Hafnium-site barium in amorphous HfO₂ (mean over sites) was studied in DFT-HSE06 (remark: this method missed its lab check; a learned potential made the glass; only 1 of 5 sites gave a value), where its vertical defect level above E_v, charge state -1 to 0 equals -0.23 eV and its vertical charge transition level below the CBM, charge -1 to 0 equals 5.78 eV.
Carbon at an interstitial site in amorphous SiN₁.₃₃₃ (mean over sites) was studied in DFT-HSE06 (remark: this method missed its lab check in oxides; a learned potential made the glass; only 3 of 6 sites gave a value), where its vertical defect level above E_v, charge state -2 to -3 equals 4.70 eV and its vertical charge transition level below the CBM, charge -2 to -3 equals -0.53 eV.